First-principles data

r2SCAN+U gives TlCoCrF6 [No. 8] a NN Cr–F separation of 1.89 Å, a NN Co–F separation of 2.01 Å and a NN Tl–F separation of 2.74 Å.

r2SCAN predicts that AgAu2Bi [No. 123] has a NN Ag–Au separation of 3.06 Å and a NN Au–Bi separation of 3.06 Å.

r2SCAN gives MgCu6Ga6 [No. 71] a NN Cu–Ga separation of 2.51 Å, a nearest-neighbour Cu–Cu distance of 2.52 Å, a nearest-neighbour Ga–Ga distance of 2.53 Å and a NN Mg–Ga separation of 2.89 Å.

r2SCAN gives LiPd2In [No. 139] a NN Li–Pd separation of 2.74 Å and a NN Pd–In separation of 2.74 Å.

r2SCAN predicts that La2MoO4(SeO3)2 [No. 2] has a NN Se–O separation of 1.68 Å, a NN Mo–O separation of 1.75 Å and a NN La–O separation of 2.46 Å.

r2SCAN predicts that Ni3VSe4 [P-43m] has a NN V–Se separation of 2.34 Å and a NN Ni–Se separation of 2.35 Å.

r2SCAN predicts that SrAg2Au3 [No. 63] has a nearest-neighbour Ag–Ag distance of 2.73 Å, a NN Ag–Au separation of 2.76 Å, a nearest-neighbour Au–Au distance of 2.77 Å and a NN Sr–Au separation of 3.27 Å.

r2SCAN gives Sr3Ru4Sn4 [No. 217] a NN Ru–Sn separation of 2.61 Å and a NN Sr–Sn separation of 3.34 Å.

r2SCAN gives Ba5Ga2Sn5 [No. 12] a NN Ga–Sn separation of 2.67 Å, a nearest-neighbour Sn–Sn distance of 3.31 Å, a NN Ba–Ga separation of 3.56 Å and a NN Ba–Sn separation of 3.60 Å.

r2SCAN+rVV10 gives C16H32Co3N6O16S2 [No. 2] a NN N–H separation of 1.02 Å, a NN H–C separation of 1.09 Å, a NN C–O separation of 1.25 Å, a NN N–C separation of 1.47 Å, a NN O–S separation of 1.47 Å and a NN Co–O separation of 2.05 Å.

r2SCAN predicts that Y3Fe2Al4 [No. 2] has a NN Fe–Al separation of 2.66 Å, a NN Y–Fe separation of 3.11 Å and a NN Y–Al separation of 3.12 Å.

r2SCAN gives Ta2Ni2Ir [No. 127] a nearest-neighbour Ni–Ni distance of 2.35 Å, a NN Ta–Ni separation of 2.45 Å and a NN Ni–Ir separation of 2.66 Å.

r2SCAN predicts that TlAgF3 [No. 221] has a NN Ag–F separation of 2.17 Å and a NN Tl–F separation of 3.07 Å.

r2SCAN+rVV10 gives C11H13BrN2O2 [No. 4] a NN H–Br separation of 2.15 Å.

r2SCAN predicts that Rh3In4 [No. 166] has a NN Rh–In separation of 2.71 Å.

r2SCAN+rVV10 predicts that GaOBr [Pca21] has a NN Ga–O separation of 1.86 Å and a NN Ga–Br separation of 2.25 Å.

r2SCAN gives Ni2GeP [Pbcm] a NN Ni–P separation of 2.26 Å and a NN Ni–Ge separation of 2.42 Å.

r2SCAN predicts that Pd9Cu2Te [No. 123] has a NN Pd–Cu separation of 2.69 Å, a nearest-neighbour Pd–Pd distance of 2.70 Å and a NN Pd–Te separation of 2.79 Å.

r2SCAN+rVV10 gives Rb2CuBrCl3 [No. 41] a NN Cu–Cl separation of 2.27 Å, a NN Cu–Br separation of 2.54 Å and a NN Rb–Cl separation of 3.30 Å.

r2SCAN gives Pt4Cu5Ge [No. 2] a NN Pt–Ge separation of 2.50 Å and a nearest-neighbour Cu–Cu distance of 2.57 Å.

r2SCAN+U predicts that BiCdPuO6 [P-31c] has a NN Pu–O separation of 2.01 Å, a NN Bi–O separation of 2.34 Å and a NN Cd–O separation of 2.36 Å.

r2SCAN gives Ca2Rh3IrAs4 [No. 115] a NN Rh–As separation of 2.41 Å, a NN Ir–As separation of 2.51 Å and a NN Ca–Rh separation of 3.21 Å.

r2SCAN predicts that Ti2PdSn [No. 139] has a NN Pd–Sn separation of 2.85 Å and a nearest-neighbour Ti–Ti distance of 2.85 Å.

r2SCAN+rVV10 gives C2H8NCl [No. 11] a NN H–N separation of 1.03 Å, a NN C–H separation of 1.09 Å and a NN H–Cl separation of 2.15 Å.

r2SCAN+rVV10 predicts that BaSrAgSb [No. 216] has a NN Ba–Sb separation of 3.50 Å and a NN Sr–Ag separation of 3.50 Å.

r2SCAN gives Zr4C2S [No. 166] a NN Zr–C separation of 2.30 Å and a NN Zr–S separation of 2.69 Å.

r2SCAN gives Fr2NpF6 [P-3m1] a NN Np–F separation of 2.17 Å and a NN Fr–F separation of 3.14 Å.

r2SCAN predicts that Ag2Al3 [No. 166] has a nearest-neighbour Al–Al distance of 2.76 Å and a NN Ag–Al separation of 2.77 Å.

r2SCAN gives Ac3Ga2RhO9 [No. 164] a NN Ga–O separation of 1.96 Å, a NN Rh–O separation of 2.03 Å and a NN Ac–O separation of 2.78 Å.

r2SCAN predicts that EuNbO4 [I41/a] has a NN Nb–O separation of 1.87 Å and a NN Eu–O separation of 2.40 Å.

r2SCAN+U+rVV10 predicts that Na2BaMnI6 [R3] has a NN Mn–I separation of 2.94 Å, a NN Na–I separation of 3.09 Å and a NN Ba–I separation of 3.37 Å.

r2SCAN+rVV10 gives CsRbGeSe3 [No. 12] a NN Ge–Se separation of 2.29 Å, a NN Rb–Se separation of 3.37 Å and a NN Cs–Se separation of 3.59 Å.